Calculated properties

| Formula | Space group | Case | Functional | Remark | Result |
|---|---|---|---|---|---|
| KRbAg2O4 | Amm2 | at 10 GPa | PBEsol | without LO-TO splitting | maximum zone-center phonon frequency (no LO-TO splitting) 632 cm^-1 |
| molybdenum palladium nickel germanide (MoPdNi2Ge2) | P4mm | - | r2SCAN | - | cell volume per atom 13.5 Å^3/atom |
| cobalt aluminum germanide (Co2Al2Ge) | P-3m1 | - | HSE06 | without LO-TO splitting | maximum zone-center phonon frequency (no LO-TO splitting) 382 cm^-1 |
| ordered Sc0.5In0.5N | Pmmn | at 6 GPa | r2SCAN | - | largest N–ligand distance in the first coordination shell 2.314 angstrom; volume change -2.810 % |